Simulation summary

crystal & symmetry & case & method & DOS near E$_F$ (about ±0.4 eV) [states/eV per atom] \\
\hline
TiNbC$_2$ & #123 & neutral Ti-on-Nb antisite, 32-atom supercell & DFT-PBEsol & 0.297 \\
Pt$_2$Ni$_6$GeSi$_7$ & #6 & - & DFT-PBE & 0.307 \\